Calculated properties

LaYO3 in P21/m | DFT (LDA) | shortest nearest-neighbor distance: 2.201 Å
L10-ordered MnGa, (1 1 0)-oriented surface, 15.1 Å thick film | DFT-PBEsol | surface energy per unit area: 1.73 J/m^2
chalcopyrite AgInS2 in I-42d, (110) surface, 8.4 Å film | HSE06@PBE | E_vac − E_CBM: 4.51 eV
Au3Cd2 in C2/m | PBEsol+D3(BJ) | average DOS within approximately ±0.2 eV of the Fermi level: 0.268 states/eV per atom
Nb2W2S5Se3 in Pm | PBE+D3(BJ) | average volume per atom: 19.0 Å^3/atom
AlGaP2 in P-4m2 | DFT (LDA) | a-axis lattice constant: 3.829 Å | c: 5.411 Å
B2CTe in R3m, two-dimensional (2D) nanosheet, 4 ML | rVV10 | cleavage energy: 0.69 J/m^2
TiHfCN in R3m | PET-MAD-S 1.6 (machine-learned potential) | average volume per atom: 11.0 Å^3/atom
SnHfGeSiO8 in Imm2 | MACE-MPA-0 (machine-learned potential) | formation energy referenced to the Imm2 phases of SnGe2SiO8 and SnHf2SiO8: 10.33 meV/atom
Ti4AgCu in P4/mmm | EAM (force field) | average volume per atom: 16.8 Å^3/atom
CaMg2Sb2, (0001) film, about 8 Å thick, with Cd for the outermost Mg | HSE06@PBE | calculated min. direct gap: 1.436 eV
4H-germanium, Al on a lattice site (AlGe) (site 2 of 2), substitution level 1/32 | DFT-PBE | ΔE_sub: 0.26 eV